First-principles data

HSE gives Au on Cd's site in zinc-blende CdS (F-43m) a dNN(Au–S) at q = +2 of 2.32 Å, an off-center displacement of Au (charge state +2) of 1.16 Å, a dNN(Au–S) at q = 0 of 2.36 Å, an off-center displacement of Au (charge state 0) of 0.62 Å, a dNN(Au–S) at q = -1 of 2.32 Å and an off-center displacement of Au (charge state -1) of 1.00 Å.